DFT results

| crystal | case | method | remark | result |
|---|---|---|---|---|
| loss of one O atom from adsorbed HCO to the surface, forming CH* and O*, on Si-terminated MoSi2(112) in the tetragonal phase | - | optB88-vdW//rev-vdW-DF2 | not checked against measurements; the surface itself rearranges | reaction energy E_rxn, non-interacting separate adsorbates -1.47 eV |
| amorphous SiO2 with 4.1 OH per nm² | reaction O-[C3H9Si]* + TaCl5 → O-TaCl4* + [C3H9Si]Cl at a full inhibitor layer of (dimethylamino)trimethylsilane (bound by SiMe3(NMe2) + H* → SiC3H9* + C2H7N; 2.8 per nm²), 1.45 nm² cell | optB88-vdW//r²SCAN+rVV10 | not checked against measurements; one patch of a glass that a learned potential made; the slab has a lower form | energy change of reaction from isolated reactants to adsorbed products -0.28 eV; reaction energy between isolated reactants and isolated products -0.43 eV |
| dissociation of MoO(NH)(OH)Cl2* into MoO(OH)Cl2* and NH* on Mo/N-terminated β-Mo2N(001) | - | rev-vdW-DF2 | this method puts whole depositions too far uphill | reaction energy E_rxn, non-interacting separate adsorbates -0.82 eV |
| clean (110) facet of Mo | reaction [C2H5O]* + HfCl4 → Cl* + [C2H5O]HfCl3 at a full inhibitor layer of ethanol (bound by EtOH → C2H5O* + ½ H2; 5.9 per nm²), 1.54 nm² cell | optB88-vdW//r²SCAN+rVV10 | not checked against measurements; the separated products may be too high | reaction energy between isolated reactants and isolated products -0.56 eV |
| the reaction SiCl2F* → SiCl2* + F* on Si-terminated tetragonal WSi2(112) | - | optB88-vdW//rev-vdW-DF2 | not checked against measurements | reaction energy E_rxn, non-interacting separate adsorbates -0.21 eV |
| SiI2N(CH3)2_ads → SiIN(CH3)2_ads + I_ads on silicon-terminated Mo3Si(110) | - | RPBE//rev-vdW-DF2 | not checked against measurements | reaction energy E_rxn, non-interacting separate adsorbates 0.00 eV |
| decomposition of surface-bound RuO(OH) to surface-bound RuO2 and hydrogen adatom on Ru(10-15) | - | rev-vdW-DF2 | this method puts whole depositions too far uphill | reaction energy E_rxn, non-interacting separate adsorbates -0.27 eV |
| clean NiAl(110) surface | reaction Hf(NMe2)4 → C8H23HfN4* + H* (by C-H scission; Hf(NMe2)4 = tetrakis(dimethylamido)hafnium) at a full inhibitor layer of aniline (bound by aniline → C6H6N* + ½ H2; 4.3 per nm²), 0.92 nm² cell | optB88-vdW//r²SCAN+rVV10 | not checked against measurements; the inhibitors move aside, over an unknown barrier | energy change of reaction from isolated reactants to adsorbed products 0.02 eV |
| amorphous HfO2 surface bearing 6.7 OH groups per nm² | reaction O-H* + Hf(NMe2)4 → O-Hf(NMe2)3* + HNMe2 (Hf(NMe2)4 = tetrakis(dimethylamido)hafnium) at a full inhibitor layer of (diethylamino)trimethylsilane (bound by SiMe3(NEt2) + H* → SiC3H9* + C4H11N; 2.5 per nm²), 1.19 nm² cell | r²SCAN+rVV10 | not checked against measurements; a surface atom is drawn up, over an unknown barrier; one patch of a glass that a learned potential made | energy change of reaction from isolated reactants to adsorbed products -0.50 eV; reaction energy between isolated reactants and isolated products -0.06 eV |
| amorphous WO3 with 4.1 OH per nm² (a model of tungsten's native oxide) | reaction O-H* + Ru(acac)3 → O-Ru(acac)2* + Hacac (Ru(acac)3 = tris(acetylacetonato)ruthenium), 1.46 nm² cell | rev-vdW-DF2//r²SCAN+rVV10 | not checked against measurements; one patch of a glass that a learned potential made | reaction energy between isolated reactants and isolated products -1.18 eV |
| reaction Ir(acac)3* → Ir(CH3C(O)CC(CH3)O)(acac)2* + H* on Ir(111) precovered with 23.6 B per nm² | 1.61 nm² cell, acac: acetylacetonate | RPBE//rev-vdW-DF2 | this method puts whole depositions too far uphill; the surface itself rearranges; the layer rearranges into a higher form than its reference, and a lower one may exist; the search may have missed a lower arrangement of the layer | reaction energy E_rxn, non-interacting separate adsorbates -1.34 eV |
| elementary step Ta(NH3)I* → Ta(NH2)I* + H* on the N-terminated (10-11) surface of ε-phase TaN | - | rev-vdW-DF2 | this method puts whole depositions too far uphill | reaction energy E_rxn, non-interacting separate adsorbates -1.44 eV |
| Al(Me-amd)(CH3)2* → Al(CH3)2* + Me-amd* on Al/Ir-terminated IrAl(110) | Me-amd: N,N'-dimethylacetamidinate | optB88-vdW//rev-vdW-DF2 | this method puts whole depositions too far uphill | reaction energy E_rxn, non-interacting separate adsorbates 0.16 eV |
| reaction RhCl(CO)2* + AlCl3* → AlCl4* + Rh(CO)2* on the Al/Rh-terminated RhAl(110) surface | - | rev-vdW-DF2 | this method puts whole depositions too far uphill | reaction energy E_rxn, non-interacting separate adsorbates -0.31 eV |
| surface reaction SiH4* + F* → SiH3* + HF* on the Si-terminated NbSi2(10-12) surface | - | r²SCAN+rVV10//rev-vdW-DF2 | not checked against measurements | reaction energy E_rxn, non-interacting separate adsorbates 1.10 eV |
| bare Cu(111) | reaction SiMe3Cl → C3H8ClSi* + H* (by C-H scission; SiMe3Cl = chlorotrimethylsilane), 0.88 nm² cell | RPBE//r²SCAN+rVV10 | not checked against measurements | ΔE, separated reactants → adsorbed products, annealed surface 1.53 eV |